First-principles data

Task: estimate the r2SCAN+rVV10 result for hexafluoroacetylacetone (enol) adsorbed on α-cristobalite SiO2(101) with 4.9 Si-CH3 per nm² (molecularly adsorbed at 0.61 per nm²).
Answer: shortest nonbonded distance from adsorbate H to surface O 2.41 Å

Task: estimate the DFT (r2SCAN) result for a near-interface O vacancy with incorporated NH in model 2 of the a-SiO2/a-InGaZnO4 stack (0.4 angstroms inside the SiO2 (amorphous) from interface 1) (remark: one site in one model; shallow levels aren't counted).
Answer: stable charge across the gap of amorphous InGaZnO4 0.00 e

Task: estimate the LAK on r2SCAN geometries result for an O atom (bonded to 1 In and 2 Ga at 1.85 to 2.09 Å) in non-crystalline In–Ga–Zn oxide with [In]:[Ga]:[Zn] = 1:2:1 (defect-free, melt-quenched sample 4) (remark: such values missed their lab check; a learned potential made the glass).
Answer: quadrupole coupling C_Q of ¹⁷O 5.52 MHz

Q: What does DFT (r2SCAN) give for an O atom (bonded to 3 Ga; 3.18 Å from the defect) at interstitial H (charge -1; as H on metal; nearest metals Ga at 1.6 Å, Ga at 2.5 Å, In at 2.7 Å, Ga at 2.9 Å and Ga at 3.4 Å) in non-crystalline In–Ga–Zn oxide with [In]:[Ga]:[Zn] = 1:4:1 (remark: not checked against measurements; a learned potential made the glass; usually not the lowest form at this charge; without the cell's charged background, about 0.2 eV higher per unit of positive charge; with the core hole its sign may differ)?
A: The initial-state O 1s binding-energy shift (relative to its element's mean in the defect-free film) is -0.01 eV and the initial-state O 1s binding-energy shift (relative to the same atom without the defect) is -0.17 eV.

Q: What does DFT (r2SCAN) give for an O atom (bonded to 1 In and 2 Ga; 2.78 Å from the defect) at interstitial H (charge +1; as a hydroxyl; nearest metals Ga at 2.3 Å, Zn at 2.5 Å, In at 2.6 Å, Ga at 2.8 Å and Zn at 3.4 Å) in InGaZnO4 (amorphous, low density, 5.24 g/cm³) (remark: not checked against measurements; a learned potential made the glass; includes a lasting rearrangement of the glass; without the cell's charged background, about 0.2 eV higher per unit of positive charge; with the core hole its sign may differ)?
A: The initial-state O 1s binding-energy shift (relative to its element's mean in the defect-free film) is 0.46 eV and the initial-state O 1s binding-energy shift (relative to the same atom without the defect) is 0.38 eV.

Task: estimate the ωB97M-V//ωB97X-D3(BJ) result for the gas-phase dissociative electron attachment e⁻ + Si(SiMe3)F3 → SiF3 + SiMe3⁻ (remark: not checked against measurements).
Answer: thermochemical threshold energy at 0 K 2.91 eV

Q: What does harmonic transition-state theory on rev-vdW-DF2 give for the elementary step CpH* → (Cp)* + H* over Mo(110) (remark: this method missed its lab check on barriers)?
A: The log10 of the forward rate constant in s⁻¹ (200 °C) is 12.0, the log10 of the forward rate constant in s⁻¹ (300 °C) is 12.2, the log10 of the forward rate constant in s⁻¹ (400 °C) is 12.4, the log10 of the backward rate constant in s⁻¹ (300 °C, per site at unit coverages) is 5.2 and the log10 of the reaction probability per collision from the gas (300 °C) is 0.0.

Task: estimate the DFT (r2SCAN) result for F at the (11-22)[1-100] symmetric tilt grain boundary in hcp Ru (one solute atom per 0.95 nm²) (remark: only its sign was checked against measurements; the host has moments that may be an artifact).
Answer: Rice-Wang change in the work of separation per solute atom (negative if embrittling) (solute at its most stable site on either fracture surface) -4.62 eV and change in the work of separation per area (solute at its most stable site on either fracture surface) -0.78 J/m²